Q: What does RPBE on r2SCAN geometries give for one impact of a neutral 50 eV Ar atom on bare Si(100), with buckled dimers (p(2×2)) (incident at 75° from the normal, on a line that passes 0.90 Å from Si at the top and 1.96 Å from Si 0.7 Å below the top, slab at 0 K) (remark: not checked against measurements; one trajectory, not a mean; too near zero to tell its sign)?
A: The E_final − E_initial (relaxed slab + outgoing species at rest vs. untouched slab + free projectile) is 0.36 eV.

Q: What does r2SCAN+rVV10 on r2SCAN geometries give for one impact of a neutral 5 eV O atom on rearranged amorphous Si3N4 with NH2 and NH groups (incident along the normal, aimed at a point 0.1 Å from the highest Si atom, on a line that passes 0.60 Å from H 0.7 Å above the top and 0.66 Å from N at the top, slab at 0 K) (remark: not checked against measurements; a longer run might end differently; one trajectory, not a mean; a learned potential made the glass)?
A: The long-term energy change, relaxed O-bearing slab and sputtered species at rest, relative to the intact slab plus the free O projectile is -2.40 eV.